Calculated properties

initially bare Cu(110), then modified (added Cl: 16.7 per nm²), recoil ejection of Cu from the surface, kick along the outward normal to the Cu atom, which has 2 Cu-Cu and 4 Cu-Cl bonds to the surface and lies 1.65 Å below the highest atom, 0.72 nm² cell at 0 K by DFT (r2SCAN) -> average Cu-Cu bond length to the surface before the kick 2.69 Å, average Cu-Cl bond length to the surface before the kick 2.34 Å, Bader partial charge on the recoil copper atom before it is kicked 0.66 e, mean Bader charge on the bonded Cl neighbors before the kick -0.55 e, mean Bader charge on the bonded Cu neighbors before the kick 0.62 e
LaCl3(10-10), reaction La* + 3 Cl* + 2 NMe3(g) → La vacancy + LaCl3(NMe3)2(g) at a top La atom (originally bonded to 8 Cl), 1.96 nm² cell by r2SCAN+rVV10 (remark: not checked against measurements) -> energy of the overall reaction per atom removed 2.25 eV
cubic boron arsenide, Ti atom occupying a B lattice site, spin magnetic moments of 1 and 2 μB in charge states 0 and -1, respectively by hybrid DFT (HSE06) (remark: such values missed their lab check) -> emission linewidth at 0 K for electron capture by the 0 charge state 0.07 eV, luminescence band width at 0 K for capture of a hole by the defect with charge -1 0.07 eV
uncovered Cu2O(111), band of the Cu-O stretch of O bonded to three Cu and Hf (mixed with the symmetric Hf-O stretch of O bonded to three Cu and Hf; the higher in wavenumber of 2 such; one mode per cell) at the reacting site after the step HfCl4 → HfCl3* + Cl*, simulation cell of 1.2 nm² by r2SCAN+rVV10 (remark: another termination may be more stable; the product may have lower forms) -> ⟨d⟩ of the stretching bonds 1.918 Å, Cartesian force constant of the bonded pair projected onto the bond axis 6.8 eV/Å², assigned motion's contribution to the vibrational band 51 %
PtAl2 (space group Fm-3m), fluorite-type structure, under a constant hydrostatic pressure of 8 GPa, in tension along [111], other stresses relaxed, stress and strain counted from the hydrostatic state by DFT (r2SCAN) -> lowest normal-mode frequency of a small supercell at tensile strain ε = 7.5% (centre-of-mass translations omitted, negative for an unstable mode) 1.33 THz
zinc-blende GaP (space group F-43m), As on Ga's site, charge -1, spin 1/2, about C3v symmetry, nucleus: P with 4 Ga at 2.36 Å, 5.91 Å from the atom with the most spin, mean of 6 alike by DD-PBE0 on HSE06 geometries (remark: a mean over unlike nuclei or directions; the isotropic part lacks core polarization) -> isotropic hfcc a(³¹P) 21.3 MHz, ³¹P anisotropic hyperfine coupling constant b (A∥ = a + 2b) 1.33 MHz
single indium adatom at an A-type step, with its square microfacet, on Ag(111) by r2SCAN+rVV10 (remark: this method missed its lab check on metal adatoms) -> adatom binding energy at the foot of the step, relative to the free atom (negative if bound) -3.104 eV
elementary step NH2NH* + * → NH2* + NH* on Ir(100) by RPBE//rev-vdW-DF2 -> ETS − EIS, with the adsorbed reactant as initial state 0.34 eV
grain boundary diffusion of Re along the Σ5 (310)[001] symmetric tilt grain boundary in fcc Rh by RPBE (remark: the same calculation in r2SCAN missed its lab check; not relaxed in its magnetic state) -> activation energy in the easiest direction minus the bulk value -2.77 eV, ΔQ + E_seg for the direction of lowest activation energy, with ΔQ = Qgb − Q_bulk -2.94 eV
(2×1)-reconstructed Si(100) surface with each dimer atom capped by a single Cl, etch step (*Si)2(*SiCl)SiCl → the surface without it + SiCl2(g) (SiCl2 leaving, with its neighbour's Cl; doped with As; As in place of a subsurface Si, two bonds from the site), in-plane cell area of 1.18 nm² by r2SCAN+rVV10 (remark: a state is metallic, and so sensitive to the k-mesh; for the first to leave a perfect terrace; for very heavy doping, and the dopant's effect is uncertain by about 0.1 eV) -> ZPE correction to the reaction energy, separated products -0.13 eV
quartz-type germanium dioxide, Fe interstitial, at the energy minimum of the migration path by hybrid DFT (HSE06) (remark: a rival form or path lies close; not checked against measurements) -> Ω_rel for q = +2 with EF at the valence-band maximum -0.4 Å³, ΔV_rel (q = +2, EF = EC) 17.5 Å³
dangling bond of Si3≡Si• type near the Si(001)/HfSiO4 interface, 0.6 Å into the Si from interface 1, the upper (001) face of Si against HfSiO4, total charge +1, reaction: Si-H → bare Si + H in a nearby bond by DFT (r2SCAN) (remark: one path at one site in one model; the same calculation in HSE06 missed its lab check) -> ΔETS vs. neutral passivated site and a hole at the Si valence band maximum 2.30 eV, ΔEFS vs. neutral passivated site and a hole at the Si valence band maximum 1.42 eV
fluorinated (10-10)-oriented wurtzite ZnO, fluorine areal density 11.9×10¹⁴ cm⁻², ligand transfer F* + B(NMe2)3 → NMe2* + BF(NMe2)2, which hands NMe2 to a top Zn atom (originally bonded to 4 F and 1 O), cell area 1.34 nm² by r2SCAN+rVV10 (remark: not checked against measurements; the surface is metastable, as it has a lower form) -> reaction energy from the separated reactants to the separated products, in the surface's lowest form found -0.77 eV
the Si vacancy on Mo/Si-terminated C11b MoSi2(110), ideal cut by RPBE + transition-state theory with r2SCAN vibrations (remark: the same calculation in r2SCAN missed its lab check on pure metals' adatoms; this ideal face wouldn't be stable in equilibrium) -> log10[Dd (cm²/s)] along [-110] at T = 300 °C -7.4
N at the Si site near the interface of nitrided SiO2 over 4H-SiC(11-20), 2.3 Å deep in the 4H-SiC, measured from interface 1 by HISS (remark: one site in one model; shallow levels aren't counted; includes a wider rearrangement of the stack) -> equilibrium charge state for EF = E_VBM of 4H-SiC 1 e, thermodynamically stable charge state with the Fermi level at the 4H-SiC CBM 0.00 e
gas-phase abstraction Nb((CH3)3CN)(N(CH3)2)3 + OH → Nb(CH3C(CH2)(CH3)N)(N(CH3)2)3 + H2O by transition-state theory with Eckart tunneling on r2SCAN-D4//ωB97X-D3(BJ) (remark: not checked against measurements; overstated, as the saddle lies below the reactants; the pair may be trapped as a complex) -> common logarithm of the high-pressure limiting rate coefficient in cm³ molecule⁻¹ s⁻¹ at 100 °C -9.3, common logarithm of the high-pressure limiting rate coefficient in cm³ molecule⁻¹ s⁻¹ at 200 °C -9.6, common logarithm of the high-pressure limiting rate coefficient in cm³ molecule⁻¹ s⁻¹ at 300 °C -10.0, common logarithm of the high-pressure limiting rate coefficient in cm³ molecule⁻¹ s⁻¹ at 400 °C -10.4
clean (10-10) surface of AlN, C atom (bonded to H and 2 C; C-C 1.39 to 1.41 Å; one of 2 alike) of adsorbed HfCp(NMe2)3 (with a ligand detached from its metal), θ = 0.59 nm⁻² by r2SCAN on r2SCAN+rVV10 geometries (remark: partly dissociated, with a bond stretched by over 18%; at best metastable, as a reacted form is lower) -> net Bader charge of the carbon atom in the ground state -0.10 e, q_Bader(C) with the core hole (hole charge included) -1.22 e, adsorbate's uptake of Bader electrons in response to core ionisation (overstates the charge transfer) 0.22, initial-state C 1s CLS range over like atoms (max − min) 0.07 eV
amorphous In2O3 with an amorphous HfO2 overlayer, In atom (bonded to 6 O at 2.12 to 2.23 Å; 3.8 Å from the defect's centre; 2.1 Å into the amorphous In2O3 from the interface) at an In vacancy with added 3 H (charge 0; 3.4 Å into the amorphous In2O3 from the interface) in a stack by PBEsol ΔSCF on HSE06 geometries (remark: atoms' shifts narrowly missed their lab check; one small model of the interface; includes a wider rearrangement of the stack) -> In 3d chemical shift from the average binding energy in the bulk-like region of the amorphous In2O3 in the absence of the defect -0.22 eV, indium 3d chemical shift excluding final-state screening, referred to the average photoemission line inside the amorphous In2O3 film without the defect -0.28 eV, total minus initial-state In 3d BE shift, both measured from the mean line inside the amorphous In2O3 with the defect absent 0.06 eV
α-cristobalite SiO2(101) with a single-silanol density of 4.9 nm⁻², reaction O-AlMe(OiPr)* + NH2 → O-Al(OiPr)(CH2)* + NH3 (hydrogen abstraction by a radical; following O-H* + AlMe2(OiPr) → O-AlMe(OiPr)* + CH4; the grafted Al is bonded to one O and one OH of the surface), simulation cell of area 1.63 nm² by transition-state theory on RPBE//r2SCAN+rVV10 (remark: not checked against measurements; a higher saddle may lie on the way; a lower path may exist; depends by tenths of an eV on whether the radical is hydrogen-bonded; depends on whether the radical takes a hydrogen bond) -> log10(k/s⁻¹) from the adsorbed state at 100 °C 7.7, log10(k/s⁻¹) from the adsorbed state at 200 °C 9.0
inward hopping of N at the Ru (10-11) facet, 1.5 nitrogen atoms nm⁻², surface to subsurface (depth ≤ 2.15 Å), most stable site in each region by r2SCAN+rVV10 + harmonic transition-state theory on rescaled rev-vdW-DF2 geometries and vibrations (remark: the same calculation in rev-vdW-DF2 missed its lab check) -> log₁₀(k/s⁻¹) at 200 °C -12.6, log₁₀(k/s⁻¹) at 300 °C -8.2, log₁₀(k/s⁻¹) at 400 °C -5.1
ZnSe (F-43m) with P on 6.25% of the Se sites (1.4×10²¹ cm⁻³), periodic array of neutral dopants, at the undoped r2SCAN lattice, no spin-orbit coupling by DFT (r2SCAN) (remark: not checked against measurements) -> Fermi-surface band velocity as a fraction of the undoped band's, corrected for folding by the dopant superlattice 1.02, unfolded-band spectral weight at kF 71 %, P character of the band at the Fermi surface 15 %, host band weight on the substitution site before doping (at the Fermi surface) 4.8 %
surface reaction Al(C2H5)3Cl* → Al(C2H5)3* + Cl* over η2-CuAl(001) (Al/Cu termination, b < c < a setting) by RPBE//rev-vdW-DF2 (remark: this method puts whole depositions too far uphill) -> ΔrE for separately adsorbed species -0.11 eV
near-interface V_O, amorphous SiO2 on 1L MoS2, at a depth of 6.1 Å in amorphous SiO2 from interface 1, 2-fold coordinated by Si by r2SCAN+rVV10 (remark: one site in one model; the same calculation in HSE06 missed its lab check) -> disproportionation energy U_eff for 2 D^q → D^(q+1) + D^(q−1), q = +1 -0.27 eV
reaction of [Zr(OH)4(H2O)2] with C8H6O4 in water to give [Zr(C8H4O4)(OH)2(H2O)3] and H2O, ligand, in any protonation state: phthalate by r2SCAN-D4/SMD//B3LYP-D4 with 12 explicit outer waters (remark: not checked against measurements, and ωB97M-V/SMD's mean absolute error on binding constants is 2.5 log units) -> log K at 25 °C 7.5